When the reaction C2H5O* + H2 → EtOH + H* at a full inhibitor layer of ethanol (bound by EtOH → C2H5O* + ½ H2; 6.7 per nm²) on bare TiN(100) (1.78 nm² cell) is calculated with RPBE//r²SCAN+rVV10 (remark: r2SCAN+rVV10 missed its lab check on layers' densities and losses), the activation energy Ea referenced to the adsorbed state is 0.45 eV, the transition-state energy relative to the separated reactants is 0.93 eV, the energy of the adsorbed products relative to the separated reactants is 0.85 eV, the overall energy change of reaction from isolated reactants to isolated products is 1.00 eV and the desorption energy of the gaseous by-product is 0.15 eV. When orthorhombic LuNiC₂ [Amm2] (r²SCAN geometry, a < b < c setting) is calculated with r²SCAN + Boltzmann transport with a constant mean free path (remark: this method missed its lab check; the lattice has imaginary phonons at 295 K in one or more functionals; a component's sign depends on the scattering that is assumed; so anisotropic that a polycrystal's value can lie far from the mean), the weak-field ordinary Hall coefficient at 295 K with the magnetic field along the a axis is 27.0 ×10⁻¹⁰ m³/C, the low-field Hall coefficient R0 for H ∥ b at T = 295 K is -2.45 ×10⁻¹⁰ m³/C, the ordinary Hall coefficient R0 in the low-field limit (T = 295 K, H ∥ c, negative for electrons) is -1.13 ×10⁻¹⁰ m³/C and the direction-averaged initial slope dρ_H/dB of the ordinary Hall resistivity at 295 K (negative if electron-like) is 7.79 ×10⁻¹⁰ m³/C. We ran scalar-relativistic ωB97M-V on a two-atom system of uncharged Br and Tc in free space (lowest-lying state found, classical elastic scattering, repulsive part of the interaction, vs. relative kinetic energy) (remark: not checked against measurements) and found that its transport cross section at 100 eV is 4.64 Å², its transport cross section at 300 eV is 2.96 Å², its transport cross section at 1000 eV is 1.59 Å² and its transport cross section at 3000 eV is 0.836 Å². When a Zn atom (bonded to 3 O and 1 H; to 4 O without the defect; 1.88 Å from the defect) at an O vacancy holding two H (charge 0; as two H on metals; the missing O was bonded to 2 In and 2 Zn; nearest metals In at 2.0 Å, Zn at 2.2 Å, In at 2.3 Å, Zn at 2.5 Å and Zn at 3.5 Å) in InGaZnO₄ (amorphous, low density, 5.53 g/cm³) is calculated with HSE06 on r²SCAN geometries (remark: such values missed their lab check; a learned potential made the glass), the ⁶⁷Zn quadrupolar coupling constant C_Q is 35.0 MHz. When adsorbed atomic O on the (111) surface of Rh [Fm-3m] (unreconstructed, with the A step (close-packed, with a square microfacet), on the vicinal (557) surface with terraces 13.1 Å wide, one O per 8.0 Å of step, with O in the terrace's middle, in an hcp hollow, bonded to 3 Rh of the terrace) is calculated with RPBE on rescaled PBEsol geometries (remark: not checked against measurements), the ΔE vs. lowest-energy terrace site is 0.09 eV. We ran r²SCAN + T-matrix and Boltzmann transport on interstitial B in diamond-cubic Ge [Fd-3m] (charge +1, no free-carrier scattering, 1e20 defects/cm³) (remark: this method missed its lab check on dopants that give free carriers) and found that its lattice thermal conductivity κL at 300 K with the defect modeled as a massless force-constant perturbation is 41.5 W m⁻¹ K⁻¹. When gaseous TiF(NH3) (name: amminefluorotitanium) is calculated with binary-encounter-Bethe (BEB) theory on Hartree-Fock orbitals with an ωB97M-V threshold (remark: not checked against measurements; Hartree-Fock's electronic state may differ from DFT's; a ground state's spin is unsure), the peak electron-impact TICS is 8.17 Å² and the electron energy E_max at peak ionization cross section is 78 eV. When the cyclo[C(CCH)CHCHCHCH] surface species on molybdenum (110) is calculated with optB88-vdW//rev-vdW-DF2 (remark: the same calculation in rev-vdW-DF2 missed its lab check), the energy of formation from CH₄(g) and H₂(g) is 5.31 eV. We ran transition-state theory on r²SCAN+rVV10 (no better than guessing on published processes) on the initial uptake of (cyclopentadienyl)tris(dimethylamido)hafnium after the inhibitor C6H6 (100 Pa; a layer with a one-molecule gap in each cell wherever it stays) on bare Ru(0001) vs. a-HfO₂ (6.7 OH/nm²) (partial pressure of the precursor: 10 Pa) (remark: this method missed its lab check on sticking probabilities; first steps on ideal surfaces, not a film's selectivity; one patch of a glass that a learned potential made; this approach missed its lab check on selectivity; uptake on Ru(0001) is rough) and found that its log10 of the relative uptake rate on Ru(0001) versus HfO₂ at 150 °C is -0.1 and its log10 of the relative uptake rate on Ru(0001) versus HfO₂ at 250 °C is -1.6. We ran rev-vdW-DF2//PBE0-D3(BJ) on the gas-phase reaction SiH3I → SiH3 + I (remark: not checked against measurements) and found that its enthalpy of reaction at 298 K is 295.3 kJ mol⁻¹. When vacancy-mediated aluminum self-diffusion in hexagonal Ti₂AlC [P6₃/mmc] (native-atom diffusion, not impurity diffusion) is calculated with r2SCAN (remark: this method missed its lab check; diffusion in real samples may be far faster), the activation energy of diffusion with equilibrium vacancies, referenced to bulk Al is 3.91 eV. When gaseous RuFCl (name: chlorofluororuthenium) is calculated with ωB97M-V without VV10//ωB97X-D3(BJ), the total dipole moment is 0.02 D. When an extra Ru atom in amorphous Al2SiO5 (charge +1, Fermi level at mid-gap, mean over cells' lowest sites) is calculated with HSE06 on r²SCAN geometries (remark: not checked against measurements; a learned potential made the glass), the solution energy relative to a free Ru atom is -2.32 eV. When CH₃OH on the Si-terminated IrSi(011) surface (axes b < a < c) is calculated with detailed balance with unit sticking on r²SCAN+rVV10//rev-vdW-DF2 (remark: the same calculation in rev-vdW-DF2 missed its lab check on binding energies), the log10 of the desorption rate constant in s⁻¹ at 200 °C is 4.4, the log10 of the desorption rate constant in s⁻¹ at 300 °C is 6.4 and the log10 of the desorption rate constant in s⁻¹ at 400 °C is 7.8. We ran ωB97X-D3(BJ) on gaseous Al(NH3) (name: amminealuminium) (remark: a structure keeps a stray imaginary mode) and found that its zero-point energy is 0.971 eV and its maximum harmonic vibrational wavenumber is 3616 cm⁻¹. We ran r²SCAN ΔSCF on an O atom (of a hydroxyl; neighbours In at 2.26 Å (which has 5 O), In at 2.27 Å (6 O), In at 2.31 Å (4 O); H at 0.997 Å; 1.0 Å from the defect) at an O vacancy holding two H (charge +2; as one H on metal and a hydroxyl; the missing O was bonded to 3 In; nearest metals In at 2.0 Å, In at 2.2 Å, In at 2.2 Å, Ga at 3.0 Å and Zn at 3.1 Å) in amorphous InGaZnO_x (In/Ga/Zn molar ratio 4/2/3) (remark: a learned potential made the glass; without the cell's charged background, about 0.2 eV higher per unit of positive charge) and found that its EB(O 1s) − ⟨EB(O 1s, defect-free film)⟩ is 1.38 eV. When vacancy-mediated aluminum self-diffusion in cubic ruthenium monoaluminide [Pm3̄m] (native-atom diffusion, not impurity diffusion) is calculated with r2SCAN (remark: a structure wasn't relaxed in its final electronic state), the ΔV_rel (ground state) is -0.7 Å^3 and the defect relaxation volume in the saddle-point configuration is 1.4 Å^3. When gaseous Ge(OMe)⁻ (triplet, anion of: methoxogermanium) is calculated with ωB97M-V//ωB97X-D3(BJ) (remark: the singlet is spin-contaminated, so the true gap is probably about twice this), the triplet-to-singlet electronic energy change is 0.19 eV. We ran PBEsol on r²SCAN+rVV10 geometries on a free-standing (001) film of 4 cation layers cut from antipolar orthorhombic (Pbca) HfO2 (indexed on a 10.0 × 5.2 × 5.0 Å cell, bare) (remark: not checked against measurements) and found that its specific surface energy (mean of both faces) is 1.78 J/m², its energy with respect to the bulk monoclinic (P21/c) phase is 764.1 meV per cation, its energy of the parent bulk crystal relative to the bulk monoclinic (P21/c) phase is 42.3 meV per cation and its magnitude of the vacuum-level offset between the two faces is 0.00 eV. When the decomposition of surface-bound CH₃N(CH)CH₃ to surface-bound CH₃N(C)CH₃ and hydrogen adatom on Co(0001) is calculated with harmonic transition-state theory on rev-vdW-DF2 (remark: this method missed its lab check on barriers), the log10 of the reverse rate constant in s⁻¹ at 300 °C, per site at unit coverages is 5.1. We ran rev-vdW-DF2 on the band of the symmetric C-H stretch of CH2 bonded to C and S (one mode per cell) at the reacting site after the step EtSH → SEt* + H* (EtSH dissociates at a bond to H) on bare Ru(0001) (1.0 nm² cell) (remark: such values missed their lab check in r2SCAN+rVV10; the product may have lower forms) and found that its harmonic frequency is 2957 cm⁻¹. When the gas-phase dissociative ionization e⁻ + Zn(NMe2) → Zn + NMe2⁺ + 2 e⁻ is calculated with r²SCAN-D4//ωB97X-D3(BJ) (remark: not checked against measurements; a ground state's spin is unsure; the ion is taken intact, though it has a lower isomer), the minimum energy thermochemically required for the reaction at 0 K is 9.04 eV. We ran HISS on Co_Zr in monoclinic zirconium(IV) oxide [P2₁/c] (net magnetization 4 μB (q = +1), 5 μB (q = 0)) (remark: the same atoms are lower as another defect; the spin is unsure; such values missed their lab check) and found that its FWHM at 0 K of the luminescence from electron capture by a centre of charge +1 is 0.64 eV. When Si on C's site in 4H-SiC [P63mc] (4H polytype, charge +1, spin 1/2, on the quasi-cubic site of C, about C1 symmetry, nucleus: Si with 3 C at 1.85 to 1.87 Å and 1 Si at 2.22 Å, 2.22 Å from the atom with the most spin) is calculated with r²SCAN on HSE06 geometries (remark: the isotropic part lacks core polarization), the ²⁹Si a_iso is -10.5 MHz and the anisotropic ²⁹Si hyperfine constant b (A∥ = a + 2b) is -15.7 MHz.